HSE06+D3(BJ) run on CdSn3Zn2O6 (Cm, no. 8), O_i^{×} defect, 24-atom supercell, referenced to the pure elements (remark: doubtful: it includes the strain energy of another functional's geometry) finished: E_f = -0.84 eV
r2SCAN+D3(BJ) run on BaMg6Zn4 (P-6m2, no. 187), V_Zn^{×} defect (8-fold site), 33-atom supercell, referenced to the pure elements (remark: doubtful: it includes the strain energy of another functional's geometry) finished: E_f = 1.24 eV
PBEsol run on GaAl4P4As (Cm, no. 8), V_P^{×} defect (site 1 of 4), 30-atom supercell, referenced to the pure elements finished: E_f = 4.18 eV
HSE06 run on Y2NiZn7 (P-4m2, no. 115), Ni_Zn^{×} defect (site 5 of 5), 30-atom supercell, referenced to the pure elements (remark: doubtful: it includes the strain energy of another functional's geometry) finished: E_f = 0.00 eV
SOGGA11 run on Pd9AgZn2 (P4/mmm), neutral Ag-on-Pd antisite (site 2 of 4), 48-atom cell, from the pure elements (remark: doubtful: it includes the strain energy of another functional's geometry) finished: E_f = 0.36 eV
PET-OMat-S (machine-learned potential) run on Ni6HfGe4 (P-6m2, no. 187), V_Ni^{×} defect (11-fold site), 33-atom supercell, referenced to the pure elements finished: E_f = 1.05 eV
HSE06 run on Cr2GaSe4 (Fd-3m), neutral Se interstitial, 28-atom cell, from the pure elements (remark: doubtful: it includes the strain energy of another functional's geometry) finished: E_f = 2.80 eV
PBEsol run on La2ZnVO6 (R-3), neutral V-on-La antisite, 30-atom cell, from the pure elements finished: E_f = 4.60 eV
LDA run on TiMoSn (I4/mmm), neutral Sn vacancy, 30-atom cell, from the pure elements (remark: doubtful: it includes the strain energy of another functional's geometry) finished: E_f = 1.96 eV
r2SCAN+SOC run on CdZn6Se3Te4 (R3m), neutral Te vacancy (site 4 of 4), 42-atom cell, from the pure elements (remark: doubtful: it includes the strain energy of another functional's geometry) finished: E_f = 3.42 eV
HSE06 run on Sr2Au6Ge3 (P31m, no. 157), V_Sr^{×} defect, 33-atom supercell, referenced to the pure elements (remark: doubtful: it includes the strain energy of another functional's geometry) finished: E_f = 3.43 eV
r2SCAN run on Sr2TiOsO6 (Fm-3m, no. 225), V_O^{×} defect, 40-atom supercell, referenced to the pure elements finished: E_f = 4.96 eV